- ZrAgZn₁₁ (space group No. 12): r²SCAN Zr 4d PDOS per atom integrated over occupied states 3.8, barycentre of the filled part of the Zr 4d band referenced to the Fermi energy -1.79 eV, Ag 4d PDOS per atom integrated over occupied states 9.8, barycentre of the filled part of the Ag 4d band referenced to the Fermi energy -5.88 eV, Zn 3d PDOS per atom integrated over occupied states 10, barycentre of the filled part of the Zn 3d band referenced to the Fermi energy -7.83 eV
- K4NaCuO2S (space group P4/mmm): r2SCAN+rVV10 K 3p PDOS per atom integrated over occupied states 5.9, K 3p-band center vs. VBM (occupied states) -13.80 eV, Cu 3d PDOS per atom integrated over occupied states 9.5, Cu 3d-band center vs. VBM (occupied states) -1.83 eV, O 2p PDOS per atom integrated over occupied states 5.3, O 2p-band center vs. VBM (occupied states) -2.26 eV
- RaZnP₂O₇ (space group No. 2): r²SCAN Zn 3d PDOS per atom integrated over occupied states 9.9, Zn 3d-band center vs. VBM (occupied states) -3.93 eV, P 3p PDOS per atom integrated over occupied states 1.1, P 3p-band center vs. VBM (occupied states) -5.13 eV, O 2p PDOS per atom integrated over occupied states 5.1, O 2p-band center vs. VBM (occupied states) -2.77 eV
- Dy₅NiPb₃ (space group No. 193): r²SCAN Dy 5d PDOS per atom integrated over occupied states 2.0, barycentre of the filled part of the Dy 5d band referenced to the Fermi energy -1.98 eV, Ni 3d PDOS per atom integrated over occupied states 8.9, barycentre of the filled part of the Ni 3d band referenced to the Fermi energy -2.08 eV, Pb 6s PDOS per atom integrated over occupied states 1.5, barycentre of the filled part of the Pb 6s band referenced to the Fermi energy -8.91 eV
- CaNiIrSi2 (space group I-4m2): r²SCAN Ni 3d PDOS per atom integrated over occupied states 8.9, barycentre of the filled part of the Ni 3d band referenced to the Fermi energy -2.53 eV, Ir 5d PDOS per atom integrated over occupied states 8.2, barycentre of the filled part of the Ir 5d band referenced to the Fermi energy -3.74 eV, Si 3p PDOS per atom integrated over occupied states 3.2, barycentre of the filled part of the Si 3p band referenced to the Fermi energy -3.96 eV
- BaY₂AgAu₂In₃ (space group No. 38): r²SCAN Au 5d PDOS per atom integrated over occupied states 9.6, barycentre of the filled part of the Au 5d band referenced to the Fermi energy -4.96 eV, In 5s PDOS per atom integrated over occupied states 1.3, barycentre of the filled part of the In 5s band referenced to the Fermi energy -5.53 eV, In 5p PDOS per atom integrated over occupied states 2.5, barycentre of the filled part of the In 5p band referenced to the Fermi energy -2.35 eV
- Sc₄Ni₃Ga₁₆ (space group No. 123): r²SCAN Sc 3d PDOS per atom integrated over occupied states 2.0, barycentre of the filled part of the Sc 3d band referenced to the Fermi energy -2.56 eV, Ni 3d PDOS per atom integrated over occupied states 8.9, barycentre of the filled part of the Ni 3d band referenced to the Fermi energy -2.80 eV, Ga 4s PDOS per atom integrated over occupied states 1.1, barycentre of the filled part of the Ga 4s band referenced to the Fermi energy -7.08 eV
- AcMoO₃ (space group No. 74): r2SCAN+U O 2p PDOS per atom integrated over occupied states 4.8, O 2p-band center vs. VBM (occupied states) -3.77 eV
- C6H6ONBr (space group P21): r2SCAN+rVV10 N 2p PDOS per atom integrated over occupied states 3.5, N 2p-band center vs. VBM (occupied states) -3.46 eV, Br 4p PDOS per atom integrated over occupied states 5.0, Br 4p-band center vs. VBM (occupied states) -2.15 eV
- Sc₃Te₂Se (space group No. 12): r²SCAN Se 4p PDOS per atom integrated over occupied states 4.7, barycentre of the filled part of the Se 4p band referenced to the Fermi energy -5.45 eV
- Mn6OF11 (space group Cm): r2SCAN+U Mn 3d PDOS per atom integrated over occupied states 5.1, Mn 3d-band center vs. VBM (occupied states) -2.76 eV, O 2p PDOS per atom integrated over occupied states 5.1, O 2p-band center vs. VBM (occupied states) -3.18 eV, F 2p PDOS per atom integrated over occupied states 5.7, F 2p-band center vs. VBM (occupied states) -5.35 eV
- Tl₃Ca₂SbO₆ (space group No. 12): r²SCAN Sb 5p PDOS per atom integrated over occupied states 1.1, Sb 5p-band center vs. VBM (occupied states) -4.15 eV, O 2p PDOS per atom integrated over occupied states 5.1, O 2p-band center vs. VBM (occupied states) -2.03 eV
- MoMn₄SiC (space group No. 36): r²SCAN C 2p PDOS per atom integrated over occupied states 3.5, barycentre of the filled part of the C 2p band referenced to the Fermi energy -5.05 eV
- La₃RuAu₂ (space group No. 65): r²SCAN Au 5d PDOS per atom integrated over occupied states 9.6, barycentre of the filled part of the Au 5d band referenced to the Fermi energy -4.97 eV
- RbTlSiTe₂S (space group No. 12): r2SCAN+rVV10 Te 5s PDOS per atom integrated over occupied states 1.8, Te 5s-band center vs. VBM (occupied states) -10.23 eV, Te 5p PDOS per atom integrated over occupied states 4.5, Te 5p-band center vs. VBM (occupied states) -1.53 eV, S 3p PDOS per atom integrated over occupied states 4.6, S 3p-band center vs. VBM (occupied states) -3.53 eV
- SrZnSnSe₄ (space group No. 40): r2SCAN+rVV10 Zn 3d PDOS per atom integrated over occupied states 10, Zn 3d-band center vs. VBM (occupied states) -6.05 eV, Sn 5s PDOS per atom integrated over occupied states 1.3, Sn 5s-band center vs. VBM (occupied states) -7.77 eV, Sn 5p PDOS per atom integrated over occupied states 2.1, Se 4p PDOS per atom integrated over occupied states 4.9
- MnRhAs₆ (space group No. 12): r²SCAN Mn 3d PDOS per atom integrated over occupied states 5.6, barycentre of the filled part of the Mn 3d band referenced to the Fermi energy -3.16 eV, Rh 4d PDOS per atom integrated over occupied states 8.2, barycentre of the filled part of the Rh 4d band referenced to the Fermi energy -3.34 eV, As 4s PDOS per atom integrated over occupied states 1.7, barycentre of the filled part of the As 4s band referenced to the Fermi energy -11.35 eV
- TlCuScSe₃ (space group No. 11): r2SCAN+rVV10 Se 4p PDOS per atom integrated over occupied states 4.7, barycentre of the filled part of the Se 4p band referenced to the Fermi energy -2.39 eV
- Pd₄BBi (space group No. 15): r²SCAN Pd 4d PDOS per atom integrated over occupied states 9.3, barycentre of the filled part of the Pd 4d band referenced to the Fermi energy -3.11 eV, B 2p PDOS per atom integrated over occupied states 2.3, barycentre of the filled part of the B 2p band referenced to the Fermi energy -4.83 eV, Bi 6s PDOS per atom integrated over occupied states 1.8, barycentre of the filled part of the Bi 6s band referenced to the Fermi energy -10.97 eV
- Ra2YbSbO6 (space group Fm-3m): r²SCAN Sb 5p PDOS per atom integrated over occupied states 1.1, Sb 5p-band center vs. VBM (occupied states) -4.31 eV, O 2p PDOS per atom integrated over occupied states 5.1, O 2p-band center vs. VBM (occupied states) -1.89 eV
- V₂Rh₉Cu (space group No. 123): r²SCAN V 3d PDOS per atom integrated over occupied states 3.7, barycentre of the filled part of the V 3d band referenced to the Fermi energy -2.37 eV, Rh 4d PDOS per atom integrated over occupied states 8.2, barycentre of the filled part of the Rh 4d band referenced to the Fermi energy -3.02 eV, Cu 3d PDOS per atom integrated over occupied states 9.7, barycentre of the filled part of the Cu 3d band referenced to the Fermi energy -2.65 eV
- Sr₂PtGa₂ (space group No. 12): r²SCAN Pt 5d PDOS per atom integrated over occupied states 9.2, barycentre of the filled part of the Pt 5d band referenced to the Fermi energy -3.15 eV, Ga 4s PDOS per atom integrated over occupied states 1.5, barycentre of the filled part of the Ga 4s band referenced to the Fermi energy -6.10 eV, Ga 4p PDOS per atom integrated over occupied states 2.6, barycentre of the filled part of the Ga 4p band referenced to the Fermi energy -1.92 eV
- VW₂MoCr (space group No. 11): r²SCAN Cr 3d PDOS per atom integrated over occupied states 5.2, barycentre of the filled part of the Cr 3d band referenced to the Fermi energy -1.92 eV
- Sc₄PdPt₂ (space group No. 166): r²SCAN Sc 3d PDOS per atom integrated over occupied states 1.8, barycentre of the filled part of the Sc 3d band referenced to the Fermi energy -2.51 eV, Pd 4d PDOS per atom integrated over occupied states 9.3, barycentre of the filled part of the Pd 4d band referenced to the Fermi energy -3.78 eV, Pt 5d PDOS per atom integrated over occupied states 9.0, barycentre of the filled part of the Pt 5d band referenced to the Fermi energy -4.18 eV